Calculated properties

GGA-PBEsol run on Cs4TlBr5 (space group I4), +1% biaxial strain in the (001) plane (remark: without LO-TO splitting) finished: highest-frequency Γ mode without LO–TO splitting = 82 cm^-1
r²SCAN run on Ba4BiTe2Br (space group I4/mmm, No. 139) (remark: without LO-TO splitting) finished: highest-frequency Γ mode without LO–TO splitting = 102 cm^-1